Computed values

1. orthorhombic Rb2VCl3F in Immm, orthorhombic, +0.8% uniaxial strain along [001]: HSE (remark: not the ground state) maximum first-shell F–neighbour separation r_max 2.111 Å, mean transverse strain ε_trans -0.089 %
2. orthorhombic R-12 in Fdd2, orthorhombic: r2SCAN+D3(BJ) maximum first-shell F–neighbour separation r_max 1.335 Å
3. MgBiSbF12 in P1, +1.5% biaxial strain in the (001) plane: r2SCAN+D3(BJ) maximum first-shell F–neighbour separation r_max 2.070 Å, strain perpendicular to the (001) plane -1.009 %
4. triclinic K3ZnF6 in P-1, triclinic: r²SCAN maximum first-shell F–neighbour separation r_max 1.955 Å